Computed values

SnCdCu2Te3S (space group Cm), (11-1) face, Cu-terminated, with Te beneath, from the bulk band edges
functional: r²SCAN+rVV10
ionization energy: 5.15 eV

Ga4GeSb2Te (space group I-42m), (110) surface, ending in half a plane of Sb over Ga, from the bulk band edges
functional: r²SCAN+rVV10
ionization energy: 5.05 eV

melilite-type CuBa2Ge2O7, (201) face, O-terminated, with O, O, O, Ge, Ge and Ba2O beneath, from the bulk band edges
functional: r2SCAN meta-GGA
ionization energy: 6.25 eV

ordered Cd0.5Zn0.5S (space group Pmc21), (110) face, CdZnS2-terminated, with CdZnS2 beneath, from the bulk band edges
functional: r2SCAN meta-GGA
ionization energy: 6.25 eV

La2O4 (space group C2/m), (201) face, O-terminated, with La beneath, from the bulk band edges
functional: HSE06 hybrid DFT
ionization energy: 5.75 eV

C6H8ClCuN2 (space group C2/c), (100) face, terminated by 2 H, with H beneath, from the bulk band edges
functional: r²SCAN+rVV10
ionization energy: 3.86 eV

zinc silicate-III, (100) face, Zn2O2-terminated, with O beneath, from the bulk band edges
functional: r2SCAN meta-GGA
ionization energy: 7.08 eV

Ca4As2S (space group I-42d), (100) surface, ending in half a plane of Ca over As, from the bulk band edges
functional: HSE06 hybrid DFT
ionization energy: 3.90 eV

C24H24Cl6Cu2N4O8 (space group P-1), (001) surface, ending in Cl (out of CCl) over Cl, C, 2 H, Cl (out of CCl), H, C (out of CH), OH, C, CuO2H2 (out of CuO2H3) and O, from the bulk band edges
functional: r²SCAN+rVV10
ionization energy: 6.09 eV

AlGaCu2Te4 (space group I-4), (101) face, Cu-terminated, with Te, Cu, Te and Al beneath, from the bulk band edges
functional: HSE06 hybrid DFT
ionization energy: 5.25 eV

Sn2SiS4 (space group P21/c), (110) surface, ending in Sn over S, from the bulk band edges
functional: HSE06 hybrid DFT
ionization energy: 5.73 eV

RuGaCa2O6 (space group P21/c), (001) face, Ca2O2-terminated, with 2 O beneath, from the bulk band edges
functional: HSE06 hybrid DFT
ionization energy: 4.80 eV